First-principles data

* Hf$_2$SnVSe$_8$ (P3m1): r²SCAN electronic DOS in a window of about ±0.4 eV centered on the Fermi energy 0.242 states/eV per atom, spin polarization P close to the Fermi level 68.78 %, largest on-site spin moment 1.572 μ_B
* MgTaCu$_2$ (P4/mmm): LAK formation enthalpy 0.1 eV per atom
* InCoF$_6$ (R$\bar{3}$): MACE-MPA-0 (machine-learned potential) modulus of rigidity (Hill average) 26.65 GPa, isotropic Young's modulus in the Voigt–Reuss–Hill (VRH) scheme 55.01 GPa, elastic stiffness constant C$_{11}$ 48.22 GPa, elastic stiffness constant C$_{12}$ -13.90 GPa, elastic stiffness constant C$_{13}$ 13.85 GPa, elastic stiffness constant C$_{33}$ 75.83 GPa
* 2H-WTe$_2$, +0.8% [0001] uniaxial strain: rVV10 (remark: without LO-TO splitting) highest Γ-point phonon frequency 230 cm⁻¹